Relaxed structures from a DFT study of interstitial Ru at the 30° Shockley partial in Si (Fd-3m)

They can include metastable forms and reference structures, such as a clean host or a free molecule. Learned potentials proposed many of the starting structures, and made any amorphous part.

The defect in the dipole's cell (RuSi576, charge -1, net moment 1 μB), relaxed in r2SCAN:
577
Lattice="20.5541 -18.8822 0.9265 19.5229 18.8822 -0.7957 0 0 15.3992" pbc="T T T"
Si 11.994 9.036 -0.319
Si 27.568 9.82 -0.269
Si 16.5 5.888 -0.15
Si 25.383 6.669 -0.179
Si 25.363 9.018 -0.186
Si 14.239 9.805 -0.194
Si 14.269 12.169 -0.169
Si 16.55 3.532 -0.086
Si 23.225 3.529 -0.075
Si 23.173 5.881 -0.126
Si 18.726 6.667 -0.122
Si 18.708 9.024 -0.135
Si 20.932 9.807 -0.133
Si 20.942 12.163 -0.102
Si 23.162 12.949 -0.13
Si 16.512 12.952 -0.105
Si 23.198 15.306 -0.062
Si 21.017 2.74 -0.048
Si 16.608 15.31 -0.007
Si 18.836 16.106 0.006
Si 12.379 -0.411 0.139
Si 18.912 -0.398 0.08
Si 14.55 0.39 0.067
Si 21.116 0.386 0.06
Si 12.42 -2.779 0.264
Si 25.726 -2.746 0.257
Si 28.089 -6.658 0.4
Si 10.288 -6.037 0.434
Si 10.284 -3.728 0.435
Si 30.336 -5.862 0.526
Si 30.335 -3.49 0.46
Si 8.049 -6.729 0.554
Si 5.881 -2.772 0.672
Si 32.61 -2.717 0.804
Si 5.955 -0.391 0.849
Si 3.792 0.411 0.942
Si 39.572 -0.407 1.079
Si 37.386 0.401 1.132
Si 4.065 2.766 1.163
Si 6.333 3.532 1.243
Si 32.829 -0.375 1.27
Si 6.378 5.897 1.319
Si 33.113 3.616 1.437
Si 33.129 5.951 1.48
Si 8.627 6.651 1.518
Si 30.905 2.865 1.634
Si 28.701 6.707 1.596
Si 28.688 9.047 1.625
Si 10.882 9.831 1.589
Si 9.187 -0.624 1.716
Si 10.95 2.696 1.68
Si 13.136 5.882 1.681
Si 26.503 5.894 1.735
Si 15.361 9.025 1.743
Si 24.254 9.799 1.749
Si 13.173 3.518 1.761
Si 26.544 3.541 1.781
Si 19.842 5.88 1.811
Si 15.369 6.665 1.762
Si 22.059 6.664 1.799
Si 22.038 9.017 1.788
Si 17.593 9.807 1.789
Si 24.256 12.148 1.776
Si 17.613 12.166 1.821
Si 19.843 12.952 1.836
Si 28.828 -0.39 1.943
Si 17.678 2.743 1.862
Si 24.344 2.744 1.852
Si 19.895 3.526 1.866
Si 19.91 15.308 1.919
Si 22.129 16.107 1.894
Si 15.594 -0.4 2.041
Si 22.252 -0.401 1.986
Si 11.246 0.369 2.036
Si 17.799 0.391 2.002
Si 24.45 0.39 1.954
Si 17.971 -16.112 2.098
Si 20.194 -15.316 2.081
Si 20.165 -3.537 2.115
Si 15.72 -2.754 2.126
Si 22.378 -2.754 2.121
Si 20.242 -12.959 2.151
Si 15.82 -12.158 2.203
Si 22.471 -12.176 2.168
Si 15.82 -9.81 2.229
Si 22.487 -9.817 2.196
Si 18.035 -9.026 2.192
Si 24.719 -9.037 2.243
Si 18.012 -6.674 2.179
Si 24.708 -6.675 2.22
Si 13.568 -5.908 2.241
Si 20.228 -5.891 2.169
Si 13.523 -3.554 2.191
Si 26.903 -3.525 2.208
Si 11.386 -9.069 2.345
Si 26.94 -5.888 2.298
Si 9.171 -2.884 2.327
Si 29.138 -2.715 2.299
Si 30.892 0.605 2.251
Si 29.202 -9.849 2.402
Si 11.374 -6.731 2.369
Si 31.46 -6.675 2.477
Si 6.944 -5.956 2.498
Si 6.964 -3.618 2.546
Si 33.705 -5.901 2.666
Si 33.746 -3.532 2.731
Si 7.259 0.366 2.698
Si 36.021 -2.774 2.827
Si 2.73 -0.405 2.865
Si 0.543 0.401 2.919
Si 36.297 -0.417 3.041
Si 34.127 0.378 3.126
Si 7.478 2.708 3.151
Si 34.2 2.761 3.307
Si 32.025 6.718 3.423
Si 9.748 3.435 3.537
Si 29.791 3.711 3.524
Si 9.753 5.826 3.478
Si 29.785 6.021 3.535
Si 11.996 9.024 3.54
Si 11.991 6.645 3.582
Si 27.581 9.81 3.577
Si 14.316 2.737 3.728
Si 27.651 2.765 3.705
Si 16.496 5.88 3.702
Si 23.18 5.884 3.722
Si 18.722 6.664 3.729
Si 25.391 6.675 3.667
Si 18.709 9.021 3.715
Si 25.368 9.024 3.663
Si 14.233 9.814 3.653
Si 20.933 9.806 3.718
Si 14.255 12.185 3.679
Si 20.95 12.163 3.748
Si 16.499 12.954 3.747
Si 23.172 12.951 3.718
Si 27.699 0.396 3.84
Si 21.022 2.743 3.801
Si 16.543 3.524 3.768
Si 23.229 3.531 3.773
Si 16.55 15.315 3.829
Si 23.227 15.309 3.787
Si 18.793 16.106 3.848
Si 18.945 -0.396 3.922
Si 25.522 -0.399 3.913
Si 14.437 0.387 3.948
Si 21.145 0.39 3.904
Si 21.281 -16.113 3.998
Si 16.883 -15.315 4.045
Si 23.521 -15.319 4.023
Si 19.041 -2.75 4.025
Si 12.225 -0.428 4.046
Si 16.916 -12.958 4.11
Si 23.578 -12.96 4.096
Si 19.136 -12.172 4.084
Si 19.144 -9.815 4.113
Si 21.368 -9.033 4.117
Si 21.348 -6.676 4.102
Si 16.898 -5.892 4.104
Si 23.573 -5.897 4.129
Si 16.838 -3.54 4.052
Si 23.52 -3.54 4.061
Si 12.414 -2.774 4.122
Si 25.742 -2.747 4.095
Si 25.819 -12.184 4.161
Si 12.506 -9.834 4.244
Si 25.845 -9.817 4.182
Si 14.71 -9.03 4.163
Si 14.69 -6.681 4.155
Si 28.085 -9.036 4.299
Si 28.093 -6.656 4.25
Si 10.245 -5.916 4.291
Si 10.225 -3.555 4.299
Si 30.346 -3.45 4.287
Si 8.046 -6.726 4.404
Si 30.335 -5.84 4.353
Si 5.927 -2.792 4.517
Si 6.139 -0.429 4.639
Si 32.635 -2.737 4.661
Si 3.933 0.393 4.748
Si 30.936 0.607 4.713
Si 32.992 -0.404 5.026
Si 39.503 -0.407 4.958
Si 37.311 0.395 5.021
Si 4.087 2.758 5.004
Si 6.348 3.522 5.077
Si 6.386 5.891 5.161
Si 33.134 3.609 5.252
Si 33.138 5.947 5.322
Si 30.931 2.864 5.356
Si 8.632 6.649 5.364
Si 10.876 9.844 5.433
Si 10.922 2.682 5.546
Si 13.128 5.867 5.537
Si 28.692 6.729 5.493
Si 28.684 9.063 5.498
Si 13.159 3.5 5.618
Si 26.539 3.545 5.63
Si 26.498 5.899 5.589
Si 15.362 6.659 5.61
Si 22.061 6.664 5.646
Si 15.357 9.022 5.587
Si 22.039 9.016 5.638
Si 17.591 9.805 5.636
Si 24.253 9.799 5.598
Si 24.252 12.146 5.631
Si 28.985 -0.355 5.698
Si 17.682 2.745 5.71
Si 24.341 2.747 5.704
Si 19.898 3.528 5.715
Si 19.845 5.882 5.659
Si 17.614 12.165 5.665
Si 19.844 12.952 5.679
Si 19.9 15.31 5.75
Si 22.128 16.108 5.727
Si 15.627 -0.4 5.848
Si 17.822 0.393 5.827
Si 24.439 0.393 5.832
Si 20.184 -15.318 5.936
Si 22.242 -0.4 5.854
Si 17.957 -16.117 5.955
Si 20.236 -12.96 6.003
Si 15.825 -12.156 6.049
Si 22.466 -12.172 6.02
Si 22.486 -9.813 6.046
Si 18.036 -9.026 6.043
Si 18.01 -6.673 6.032
Si 20.226 -5.891 6.02
Si 13.53 -3.556 6.041
Si 20.162 -3.537 5.959
Si 15.725 -2.754 5.97
Si 22.374 -2.754 5.96
Si 11.089 0.349 5.988
Si 15.821 -9.807 6.079
Si 24.72 -9.031 6.095
Si 24.714 -6.668 6.069
Si 13.574 -5.908 6.085
Si 26.948 -5.876 6.145
Si 26.911 -3.507 6.055
Si 29.151 -2.689 6.126
Si 11.386 -9.066 6.172
Si 11.378 -6.731 6.171
Si 29.202 -9.85 6.252
Si 31.444 -6.656 6.323
Si 9.147 -2.874 6.307
Si 6.939 -5.961 6.354
Si 6.949 -3.623 6.428
Si 33.692 -5.899 6.524
Si 33.727 -3.531 6.614
Si 35.995 -2.768 6.689
Si 2.784 -0.404 6.658
Si 0.591 0.398 6.724
Si 7.095 0.396 6.653
Si 36.171 -0.404 6.931
Si 9.143 -0.621 6.963
Si 33.968 0.414 7.034
Si 7.449 2.726 7.022
Si 34.161 2.779 7.163
Si 29.84 3.566 7.347
Si 9.746 5.834 7.333
Si 32.029 6.716 7.268
Si 9.733 3.445 7.393
Si 29.824 5.919 7.37
Si 11.985 6.652 7.431
Si 11.992 9.032 7.386
Si 27.568 9.824 7.432
Si 27.657 2.768 7.547
Si 25.381 6.675 7.517
Si 25.362 9.022 7.512
Si 14.235 9.807 7.498
Si 14.261 12.172 7.521
Si 27.848 0.421 7.643
Si 14.33 2.737 7.576
Si 16.55 3.533 7.615
Si 23.225 3.53 7.624
Si 16.5 5.889 7.55
Si 23.172 5.883 7.573
Si 18.726 6.668 7.578
Si 18.708 9.025 7.565
Si 20.932 9.807 7.567
Si 20.942 12.164 7.598
Si 23.161 12.949 7.57
Si 16.503 12.953 7.589
Si 23.198 15.306 7.637
Si 25.631 -0.389 7.729
Si 21.017 2.741 7.651
Si 16.564 15.312 7.671
Si 18.806 16.106 7.688
Si 21.291 -16.115 7.84
Si 12.378 -0.41 7.841
Si 18.913 -0.397 7.781
Si 14.549 0.39 7.769
Si 21.118 0.387 7.762
Si 16.863 -15.32 7.898
Si 23.53 -15.322 7.863
Si 23.581 -12.963 7.939
Si 19.13 -12.174 7.936
Si 16.837 -3.537 7.903
Si 23.507 -3.534 7.897
Si 19.044 -2.75 7.877
Si 25.722 -2.742 7.925
Si 16.908 -12.962 7.962
Si 25.824 -12.191 8.005
Si 19.144 -9.817 7.963
Si 25.845 -9.821 8.03
Si 14.706 -9.032 8.014
Si 21.367 -9.032 7.968
Si 14.681 -6.683 8.007
Si 21.352 -6.675 7.95
Si 16.891 -5.891 7.956
Si 23.577 -5.892 7.977
Si 12.421 -2.778 7.967
Si 12.493 -9.82 8.092
Si 28.083 -9.037 8.149
Si 28.086 -6.656 8.103
Si 10.289 -6.035 8.135
Si 10.285 -3.727 8.138
Si 30.308 -3.442 8.133
Si 30.323 -5.833 8.209
Si 8.049 -6.727 8.255
Si 5.882 -2.773 8.372
Si 32.581 -2.722 8.536
Si 5.955 -0.391 8.55
Si 3.791 0.41 8.643
Si 39.558 -0.408 8.769
Si 37.366 0.393 8.824
Si 4.065 2.765 8.863
Si 6.333 3.533 8.943
Si 32.843 -0.384 8.961
Si 6.377 5.898 9.019
Si 33.116 3.607 9.128
Si 33.135 5.945 9.174
Si 8.626 6.654 9.219
Si 30.899 2.895 9.303
Si 28.701 6.717 9.303
Si 28.688 9.054 9.328
Si 10.874 9.85 9.281
Si 9.187 -0.624 9.418
Si 10.95 2.696 9.381
Si 13.136 5.883 9.382
Si 26.502 5.904 9.429
Si 15.359 9.03 9.439
Si 24.255 9.799 9.45
Si 24.349 2.748 9.547
Si 13.173 3.519 9.462
Si 26.544 3.556 9.475
Si 19.843 5.881 9.511
Si 15.368 6.669 9.46
Si 22.061 6.664 9.5
Si 22.039 9.017 9.488
Si 17.591 9.811 9.486
Si 24.256 12.147 9.476
Si 17.609 12.171 9.518
Si 19.84 12.954 9.532
Si 28.836 -0.38 9.643
Si 24.482 0.395 9.643
Si 17.679 2.744 9.562
Si 19.897 3.526 9.567
Si 19.894 15.312 9.605
Si 22.118 16.108 9.586
Si 15.595 -0.4 9.741
Si 22.276 -0.397 9.677
Si 11.246 0.37 9.737
Si 17.8 0.391 9.703
Si 17.964 -16.119 9.796
Si 20.188 -15.321 9.779
Si 20.173 -3.534 9.81
Si 15.723 -2.753 9.827
Si 22.389 -2.751 9.813
Si 20.238 -12.963 9.85
Si 15.821 -12.157 9.902
Si 22.467 -12.179 9.867
Si 15.821 -9.808 9.927
Si 22.484 -9.819 9.895
Si 18.037 -9.025 9.891
Si 24.715 -9.04 9.943
Si 18.015 -6.672 9.878
Si 24.705 -6.678 9.92
Si 13.57 -5.906 9.942
Si 20.231 -5.888 9.868
Si 13.526 -3.553 9.892
Si 26.848 -3.528 9.876
Si 29.05 -2.723 9.95
Si 30.911 0.638 9.858
Si 11.388 -9.066 10.047
Si 26.932 -5.888 9.998
Si 9.171 -2.884 10.028
Si 29.2 -9.845 10.104
Si 11.375 -6.729 10.07
Si 31.444 -6.649 10.178
Si 6.944 -5.957 10.2
Si 6.963 -3.619 10.247
Si 33.701 -5.916 10.361
Si 33.737 -3.557 10.434
Si 7.259 0.367 10.398
Si 36.009 -2.776 10.527
Si 2.72 -0.405 10.561
Si 0.53 0.399 10.614
Si 36.285 -0.421 10.738
Si 34.115 0.368 10.833
Si 7.478 2.709 10.851
Si 34.193 2.753 11.006
Si 32.03 6.714 11.12
Si 9.748 3.437 11.236
Si 29.801 3.708 11.225
Si 9.753 5.83 11.177
Si 29.792 6.016 11.234
Si 11.993 9.036 11.234
Si 11.988 6.655 11.279
Si 27.583 9.807 11.283
Si 14.317 2.737 11.428
Si 27.649 2.79 11.396
Si 16.495 5.884 11.401
Si 23.182 5.882 11.421
Si 18.722 6.666 11.428
Si 25.394 6.672 11.369
Si 18.707 9.023 11.413
Si 25.369 9.022 11.364
Si 14.234 9.816 11.352
Si 20.932 9.808 11.416
Si 14.258 12.184 11.379
Si 20.947 12.165 11.445
Si 16.501 12.957 11.447
Si 23.17 12.951 11.417
Si 21.027 2.742 11.5
Si 16.543 3.526 11.467
Si 23.235 3.528 11.472
Si 16.556 15.318 11.528
Si 23.22 15.309 11.482
Si 18.795 16.108 11.543
Si 18.954 -0.395 11.618
Si 25.552 -0.378 11.612
Si 14.438 0.387 11.648
Si 21.158 0.389 11.597
Si 27.733 0.439 11.552
Si 21.276 -16.115 11.697
Si 16.875 -15.317 11.741
Si 23.518 -15.32 11.722
Si 19.052 -2.749 11.725
Si 12.226 -0.428 11.747
Si 16.915 -12.961 11.809
Si 23.576 -12.961 11.795
Si 19.134 -12.172 11.784
Si 19.144 -9.815 11.813
Si 21.367 -9.031 11.817
Si 21.35 -6.674 11.802
Si 16.901 -5.892 11.804
Si 23.576 -5.893 11.83
Si 16.846 -3.539 11.751
Si 23.521 -3.533 11.761
Si 12.415 -2.774 11.822
Si 25.737 -2.73 11.784
Si 25.817 -12.184 11.861
Si 12.509 -9.837 11.942
Si 25.844 -9.816 11.882
Si 14.713 -9.029 11.863
Si 14.692 -6.681 11.854
Si 30.207 -3.42 11.92
Si 28.081 -9.026 11.998
Si 28.101 -6.644 11.95
Si 10.245 -5.917 11.992
Si 10.225 -3.556 12
Si 8.047 -6.728 12.107
Si 30.332 -5.784 12.055
Si 5.921 -2.791 12.214
Si 30.992 0.597 12.248
Si 6.135 -0.429 12.337
Si 32.79 -2.765 12.415
Si 3.928 0.393 12.446
Si 39.494 -0.405 12.659
Si 37.3 0.394 12.724
Si 4.085 2.758 12.702
Si 33.082 -0.393 12.789
Si 6.347 3.524 12.776
Si 6.387 5.893 12.859
Si 30.923 2.802 13.046
Si 33.119 3.596 12.953
Si 33.137 5.936 13.02
Ru 30.919 -1.537 13.121
Si 8.633 6.656 13.062
Si 10.879 9.863 13.127
Si 10.922 2.682 13.245
Si 13.127 5.872 13.234
Si 28.7 6.711 13.199
Si 28.689 9.049 13.201
Si 13.158 3.504 13.316
Si 26.543 3.542 13.335
Si 26.5 5.894 13.292
Si 15.362 6.662 13.309
Si 22.062 6.663 13.345
Si 15.357 9.024 13.287
Si 22.038 9.016 13.336
Si 17.591 9.805 13.335
Si 24.254 9.797 13.299
Si 24.251 12.145 13.33
Si 28.902 -0.362 13.444
Si 17.684 2.745 13.408
Si 24.344 2.745 13.407
Si 19.9 3.527 13.413
Si 19.845 5.881 13.358
Si 17.615 12.165 13.365
Si 19.845 12.953 13.379
Si 19.902 15.311 13.449
Si 22.128 16.108 13.426
Si 15.63 -0.4 13.545
Si 17.826 0.393 13.523
Si 24.444 0.391 13.53
Si 20.179 -15.319 13.635
Si 22.247 -0.4 13.552
Si 17.95 -16.117 13.652
Si 20.234 -12.962 13.702
Si 15.822 -12.159 13.748
Si 22.463 -12.175 13.719
Si 22.483 -9.816 13.746
Si 18.036 -9.026 13.743
Si 18.012 -6.673 13.732
Si 20.228 -5.891 13.721
Si 13.532 -3.557 13.74
Si 20.17 -3.536 13.663
Si 15.728 -2.755 13.668
Si 22.384 -2.753 13.669
Si 11.089 0.35 13.686
Si 15.821 -9.81 13.778
Si 24.715 -9.037 13.794
Si 24.71 -6.675 13.77
Si 13.574 -5.91 13.784
Si 26.94 -5.88 13.843
Si 26.859 -3.512 13.758
Si 29.205 -9.841 13.947
Si 11.387 -9.072 13.871
Si 11.379 -6.735 13.871
Si 29.072 -2.812 13.921
Si 31.453 -6.632 14.016
Si 9.144 -2.874 14.005
Si 6.937 -5.96 14.054
Si 6.945 -3.623 14.125
Si 33.712 -5.903 14.234
Si 33.841 -3.542 14.344
Si 36.065 -2.762 14.422
Si 2.782 -0.403 14.357
Si 0.59 0.399 14.424
Si 7.094 0.396 14.351
Si 9.143 -0.621 14.66
Si 36.18 -0.392 14.656
Si 7.449 2.727 14.721
Si 33.991 0.468 14.771
Si 34.171 2.816 14.875
Si 9.746 5.836 15.03
Si 32.025 6.705 14.966
Si 9.733 3.446 15.091
Si 29.846 3.509 15.053
Si 29.83 5.878 15.074
Si 11.985 6.656 15.128
Si 14.33 2.737 15.273
Si 27.65 2.744 15.254
Si 27.795 0.39 15.359
Si 21.289 -16.114 15.539
Si 25.591 -0.398 15.454
Si 16.872 -15.304 15.6
Si 23.529 -15.322 15.561
Si 23.581 -12.963 15.638
Si 19.134 -12.168 15.636
Si 16.836 -3.538 15.603
Si 23.509 -3.537 15.619
Si 19.043 -2.751 15.577
Si 16.914 -12.951 15.662
Si 25.824 -12.191 15.705
Si 19.146 -9.813 15.663
Si 25.845 -9.823 15.728
Si 14.704 -9.038 15.713
Si 21.369 -9.031 15.668
Si 14.68 -6.687 15.707
Si 21.352 -6.675 15.652
Si 16.89 -5.893 15.655
Si 23.576 -5.894 15.679
Si 12.49 -9.829 15.791
Si 28.084 -9.037 15.846
